## amorphous InGaO_x (In/Ga = 1/1), O atom (bonded to 1 In and 2 Ga; 3.78 Å from the defect) at interstitial H (charge -1; as H on metal; nearest metals In at 1.8 Å, In at 2.1 Å, Ga at 2.7 Å, In at 3.2 Å and Ga at 3.4 Å)
r2SCAN results
remark: such values missed their lab check; a learned potential made the glass; usually not the lowest form at this charge; includes a lasting rearrangement of the glass
C_Q(¹⁷O): 5.43 MHz
EFG asymmetry parameter η: 0.52

## the aqueous conversion of [Ca(C5H7O2)(OH)(H2O)3] (distorted octahedral, singlet, ligand bound by 2 carbonyl O) to [Ca(C5H7O2)(OH)(H2O)4] (capped trigonal prismatic, singlet, ligand bound by 2 carbonyl O), balanced by liquid water; ligand, in any protonation state: acetylacetonate
LC-ωPBE-D3(BJ)/SMD//B3LYP-D4 with no outer waters results
remark: not checked against measurements
ΔG° at 25 °C: 9.1 kJ mol⁻¹

## Pd2Al3 (P-3m1), interstitial O next to a vacancy of Al, vacancy on the 1a Al site
LAK + defect scattering theory results
remark: not checked against measurements; only metastable, as the same atoms are lower as a pair
orientationally averaged specific residual resistivity (dilute limit): 35.1 μΩ cm per at.%

## isolated Ag adatom on the bare RuO2(110) surface
transition-state theory on rev-vdW-DF2 results
remark: the same calculation in r2SCAN+rVV10 missed its lab check on barriers; a lower route may have been missed
hop frequency per pathway in the easiest direction at 25 °C: 3.1e+08 s⁻¹
hop frequency per pathway in the easiest direction at 100 °C: 1.9e+09 s⁻¹
hop frequency per pathway in the easiest direction at 250 °C: 1.5e+10 s⁻¹
hop frequency per pathway in the easiest direction at 400 °C: 4.7e+10 s⁻¹

## HfO2(001) (monoclinic, fluorinated, bridging F: 7.6 nm⁻²), Ge atom (bonded to 4 H) of intact adsorbed GeH4, coverage = 0.95/nm2
r²SCAN on r²SCAN+rVV10 geometries results
remark: one of several forms of this termination; the surface is metastable, as it has a lower form
ground-state partial charge on Ge from Bader analysis: 1.31 e
Bader charge of Ge with the core hole (hole charge included): 1.36 e
ΔN_Bader of the adsorbate (core-hole state minus ground state, overestimates charge transfer): 0.11

## P diffusion along the coincidence interface of Mo(001) with TiN(001), near-coincidence 8:9 cell, rotated through 45°, TiN layer under -0.7% and -0.7% in-plane strain
r2SCAN results
remark: this method missed its lab check; an idealized interface
segregation energy, E_seg, with respect to the most stable bulk site in Mo (negative for attraction): -2.61 eV

## cubic boron nitride, Fe(B) defect, total magnetic moment 4 μB for q = +1 and 5 μB for q = 0, metastable configuration at q = +1
HSE06 + one-dimensional multiphonon theory results
remark: a lower electronic state was found; from an extrapolated curve; such values missed their lab check badly, and real capture can be far faster
direct NMP hole capture cross section, 300 K, charge state 0: 1.4e-14 cm²
direct NMP hole capture cross section, 150 K, charge state 0: 1.9e-14 cm²
direct NMP hole capture cross section, 450 K, charge state 0: 1.1e-14 cm²
hole capture coefficient Cp at 300 K by direct multiphonon capture, initial charge state 0: 1.6e-07 cm³/s
local Arrhenius activation energy of the cross-section for capturing a hole at charge 0, near 300 K: -0.01 eV

## a free-standing (010) film of 6 cation layers cut from polar orthorhombic (Pca21) ZrO2, polar axis c, 2×1 cell, bare, doped with 1 Ti for Zr per 54 Å² cell, dopants in the outermost cation layer
one-shot HSE06 on r²SCAN+rVV10 orbitals and geometries results
remark: not checked against measurements
E_sol vs. TiO2 (rutile, consumed) and ZrO2 (monoclinic, released): -0.500 eV per Ti

## NH3 adsorbed at Rh(111) with 2.5 nm⁻² of pre-adsorbed Me-amd, 1.57 nm² cell, Me-amd: N,N'-dimethylacetamidinate
rev-vdW-DF2 results
d_min(N–Rh), adsorbate N to surface Rh: 2.14 Å
longest N-H bond length in the adsorbate: 1.03 Å

## Q³ α-cristobalite SiO2(101) surface (4.9 SiOH nm⁻²), loss peak (mostly the O-H stretch of OH bonded to Hf and Si) in the infrared difference spectrum (after less before, reacting groups only, field normal to the surface, 20 cm-1 line width) of the step O-Hf(OMe)3* + H2O → O-Hf(OH)(OMe)2* + MeOH (earlier: Hf(OMe)4 monomer binds at O-H and loses OMe as MeOH), cell covering 1.6 square nanometres
r²SCAN+rVV10 results
remark: not checked against measurements; the product may have lower forms
IR intensity loss per cell (equivalent single line of the same peak height): 11 km/mol

## otherwise clean Ge(001)-2×1, reaction I* + H* → HI(g) (recombinative desorption) at the two atoms of one dimer (Ge-I and Sn-H), 2.56 nm² cell
transition-state theory on RPBE//r²SCAN+rVV10 results
remark: r2SCAN+rVV10 missed its lab check on barriers
log10 of the rate constant in s⁻¹ at 300 °C: 3.3
log10 of the rate constant in s⁻¹ at 400 °C: 4.8
log10 of the rate constant in s⁻¹ at 500 °C: 5.9

## CO adsorbed on the bare (111) surface of Si in a (2×2) adatom plus rest-atom reconstruction, coverage 0.65 per nm², reacted: its C on 2 Si, inserted into a surface bond, and in the surface 1 Si-Si bond opened
RPBE-D3//r²SCAN+rVV10 results
remark: the same calculation in r2SCAN+rVV10 missed its lab check; other products may be lower
E_ads for reactive adsorption from the gas phase (negative if exothermic): -0.51 eV

## a bilayer of GaSe-type GaInS2 (S-Ga-In-S from the bottom) on ZrS2 with its upper layer shifted 5/12 of the cell's long diagonal from AbC CaaC stacking, sites lettered from the bottom, anions in capitals, strained to a common lattice, AbC AbbA is at 1/3
r²SCAN+rVV10 results
remark: not checked against measurements
energy relative to AbC AbbA stacking: 10.56 meV per unit cell
interlayer distance between facing atomic planes: 3.116 Å
electrostatic potential difference (vacuum above minus vacuum below): -382.4 mV

## amorphous In-Ga-Zn oxide (In:Ga:Zn = 5:1:3), In atom (neighbours O at 2.04, 2.07, 2.08, 2.29 and 2.35 Å; nearest metal Zn at 3.09 Å; 2.56 Å from the defect) at an O vacancy (charge +2; the missing O was bonded to 2 In and 2 Zn; nearest metals In at 2.1 Å, Zn at 2.4 Å, In at 2.6 Å, Zn at 2.8 Å and Zn at 2.8 Å)
LAK ΔSCF on r²SCAN geometries results
remark: not checked against measurements; a learned potential made the glass; includes a lasting rearrangement of the glass; without the cell's charged background, about 0.2 eV higher per unit of positive charge
In 3d core-level binding energy shift relative to the In average in the defect-free film: -0.08 eV

## shorted capacitor of wurtzite Al0.67Sc0.33N (0001) on Al(111) and under Ru(0001), 8 cation planes thick, ordered alloy with zigzag chains of the rarer cation, fcc Al and hcp Ru strained to fit the film, abrupt single-domain model
PBEsol on r²SCAN+rVV10 geometries results
remark: not checked against measurements; an electrode reconstructed
Δ[(φn,top + φn,bottom)/2] between polarization states (up − down): 0.30 eV
energy difference between the two polarisation directions (upward minus downward): -0.77 J m⁻²

## 4H-SiC(000-1) slab whose top C atoms each carry one H, after adsorbing 6.1 O per nm², simulation cell with a 0.98 nm² cross-section parallel to the surface
r²SCAN+rVV10 results
remark: a rebuilt layer, which a real surface needn't reach; on the hexagonally stacked one of this polytype's two terraces; this coverage is unstable against its neighbours, or a lower structure was missed
pre-modification mean Bader charge, lifted surface C bonded to 1 added O: -2.19 e
mean Bader charge after the modification, lifted surface C bonded to 1 O of the added atoms: 0.54 e